Simulation summary

We ran MACE-MPA-0 (machine-learned potential) on In2B3N5 (I-4m2) (remark: without LO-TO splitting) and found that its maximum zone-center phonon frequency (no LO-TO splitting) is 1011 cm-1.
We ran MACE-MPA-0 (machine-learned potential) on PdCu4Sn (F-43m) (remark: without LO-TO splitting) and found that its maximum zone-center phonon frequency (no LO-TO splitting) is 299 cm-1.
We ran BLYP on TlTe (#140) (remark: without LO-TO splitting) and found that its maximum zone-center phonon frequency (no LO-TO splitting) is 127 cm-1.
When PbSiTeO6 (P-6c2) is calculated with DFT (PBEsol) (remark: without LO-TO splitting), the maximum zone-center phonon frequency (no LO-TO splitting) is 780 cm-1.
We ran SevenNet-l3i5 (machine-learned potential) on Ni4Rh (#87) (remark: without LO-TO splitting) and found that its maximum zone-center phonon frequency (no LO-TO splitting) is 246 cm-1.
When SnP2 (Pa-3) is calculated with DFT (PBEsol) (remark: without LO-TO splitting), the maximum zone-center phonon frequency (no LO-TO splitting) is 465 cm-1.
We ran DFT-LDA on CrCo4Ga3 (P4/mmm) (remark: without LO-TO splitting) and found that its maximum zone-center phonon frequency (no LO-TO splitting) is 305 cm-1.
We ran hybrid DFT (HSE06) on Zr3HfCN3 (#123) (remark: without LO-TO splitting) and found that its maximum zone-center phonon frequency (no LO-TO splitting) is 571 cm-1.
We ran DFT (r2SCAN) on Pb2CdBi2 (#139) (remark: doubtful: it relaxed to a cell whose proportions differ from the given one's by over 8%; without LO-TO splitting) and found that its maximum zone-center phonon frequency (no LO-TO splitting) is 97 cm-1.
We ran DFT (r2SCAN) on C15 LaNi2 (remark: without LO-TO splitting) and found that its maximum zone-center phonon frequency (no LO-TO splitting) is 215 cm-1.
When La2NiPtGa4Al8 (I4/mmm) is calculated with PET-OMat-S (machine-learned potential) (remark: without LO-TO splitting), the maximum zone-center phonon frequency (no LO-TO splitting) is 340 cm-1.
We ran vdW-DF-C09 on BaAg2Ga (R-3m) (remark: without LO-TO splitting) and found that its maximum zone-center phonon frequency (no LO-TO splitting) is 165 cm-1.
When ScZrRuIn (#99) is calculated with PET-MAD-S 1.6 (machine-learned potential) (remark: without LO-TO splitting), the maximum zone-center phonon frequency (no LO-TO splitting) is 248 cm-1.
We ran DFT (r2SCAN) on cooperite (PtS) (under biaxial strain of -0.75% in the (001) plane) (remark: without LO-TO splitting) and found that its maximum zone-center phonon frequency (no LO-TO splitting) is 474 cm-1.
We ran DFT (PBEsol) on CsMg4SbAs2 (#123) (remark: without LO-TO splitting) and found that its maximum zone-center phonon frequency (no LO-TO splitting) is 288 cm-1.
When Li2BaGeO4 (#121) is calculated with MACE-MPA-0 (machine-learned potential) (remark: without LO-TO splitting), the maximum zone-center phonon frequency (no LO-TO splitting) is 673 cm-1.